DFT results

At the r2SCAN level, Ta3Fe [Pm-3n] shows a DOS(E_F) of 0.67 per eV per atom.
At the r2SCAN level, SrCuGa3 [I4mm] shows a DOS(E_F) of 0.33 per eV per atom.
At the r2SCAN level, Sc4MgPd2Zn [R-3m] shows a DOS(E_F) of 0.63 per eV per atom.
At the r2SCAN level, Dy2InGe2 [P4/mbm] shows a DOS(E_F) of 0.44 per eV per atom.
According to r2SCAN+rVV10, Hf2SbSe2 [R-3m] has a DOS(E_F) of 0.41 per eV per atom.
According to r2SCAN, MgPdCu [Cm] has a DOS(E_F) of 0.23 per eV per atom.
According to r2SCAN, Ni3Ge2 [R-3m] has a DOS(E_F) of 0.60 per eV per atom.
According to r2SCAN, copper selenophosphate [P-43m] has a DOS(E_F) of 0.25 per eV per atom.
At the r2SCAN level, Mg4Au2Sn [R-3m] shows a DOS(E_F) of 0.32 per eV per atom.
At the r2SCAN level, Ca3PdAl3Ge2 [P-62m] shows a DOS(E_F) of 0.33 per eV per atom.
At the r2SCAN level, MoFeNi6 [P4/mmm] shows a DOS(E_F) of 0.73 per eV per atom.
According to r2SCAN, TmTiGe [P4/nmm] has a DOS(E_F) of 0.39 per eV per atom.